| crystal | method | result |
|---|---|---|
| ⅓ H + ⅓ N + ⅓ SiH3 on the C face of 3C-SiC(111) at −0.5% strain | DFT-PBEsol | grafting energy -0.432 eV per site |
| (2/3 CN + 1/3 P)/3C-SiC(111) (C face, ε = −1%) | VASP (PBE) | grafting energy 0.456 eV per site; ionisation potential 9.94 eV; electron affinity 8.66 eV |
| −1%-strained (111)-oriented diamond with a mixed 2:1 fluorine/nitrogen termination | DFT-PBEsol | grafting energy 1.03 eV per site |
| Br/3C-SiC(111) (Si face, ε = −1.4%) | DFT-PBEsol | grafting energy 0.269 eV per site |
| Si(111) terminated with 2/3 CH$_3$ and 1/3 Br under −2% strain | VASP (PBE) | grafting energy 0.0518 eV per site; electron affinity 4.02 eV |
| ⅔ H + ⅓ Br on Si(111) at −1% strain | Our DFT code (LDA) | grafting energy -0.268 eV per site; ionisation potential 5.11 eV; electron affinity 4.73 eV |
| (2/3 CN + 1/3 Br)/3C-SiC(111) (Si face, ε = −3%) | VASP (PBE) | grafting energy 0.397 eV per site; ionisation potential 8.93 eV; electron affinity 7.82 eV |
| ⅓ CF3 + ⅓ F + ⅓ N on Si(111) at +3% strain | DFT-PBEsol | grafting energy 0.742 eV per site |
| ⅔ H + ⅓ OH on diamond (111) | DFT-PBEsol | grafting energy 0.306 eV per site |
| CH$_3$/SiH$_3$-functionalized Si(111) surface (coverages of ⅔ and ⅓, respectively) at a strain of −1.6% | Our DFT code (LDA) | grafting energy 0.137 eV per site; ionisation potential 4.18 eV |
| P/CN-modified Ge(111) (θ_P = 2/3, θ_CN = 1/3) | DFT-PBEsol | grafting energy 0.569 eV per site |
| Si-polar (111) 3C-SiC with a 2:1 mixed monolayer of F and OH | DFT-PBEsol | grafting energy -1.03 eV per site |